Calculated properties

- amorphous InGaZnO4, O atom (bonded to 1 In, 1 Ga and 1 Zn; 3.26 Å from the defect) at an O vacancy (charge +2; the missing O was bonded to 2 In, 1 Ga and 1 Zn; nearest metals Ga at 2.1 Å, In at 2.4 Å, Zn at 2.6 Å, In at 2.8 Å and Zn at 3.2 Å): LAK on r²SCAN geometries (remark: such values missed their lab check; a learned potential made the glass; includes a lasting rearrangement of the glass) ¹⁷O QCC (C_Q) 5.09 MHz